transition-state theory on optB88-vdW//r²SCAN+rVV10 (no better than guessing on published processes) gives the initial uptake of bis(ethylcyclopentadienyl)ruthenium after the inhibitor hexamethyldisilazane (100 Pa; a layer with a one-molecule gap in each cell wherever it stays, which leaves SiOCH with none) on bare Cu(111) vs. methylated a-SiO2 as a SiOCH model (2.8 nm⁻² Si-CH3, 1.4 nm⁻² OH) (precursor partial pressure 10 Pa) (remark: r2SCAN+rVV10 missed its lab check on sticking probabilities; first steps on ideal surfaces, not a film's selectivity; one patch of a glass that a learned potential made; the limits are for a further step that takes 1 s or no time; the slab may have a lower form; this approach missed its lab check on selectivity; uptake on Cu(111) may be too high; uptake on SiOCH may be too high) a lower limit of the common logarithm of the Cu(111)-to-SiOCH uptake-rate ratio at 150 °C of 9.4, a lower limit of the common logarithm of the Cu(111)-to-SiOCH uptake-rate ratio at 250 °C of 9.8, a lower limit of the common logarithm of the Cu(111)-to-SiOCH uptake-rate ratio at 350 °C of 7.6, a maximum log10 ratio of uptake rates, Cu(111) over SiOCH, at 150 °C (upper bound) of 18.1, a maximum log10 ratio of uptake rates, Cu(111) over SiOCH, at 250 °C (upper bound) of 13.2 and a maximum log10 ratio of uptake rates, Cu(111) over SiOCH, at 350 °C (upper bound) of 10.4.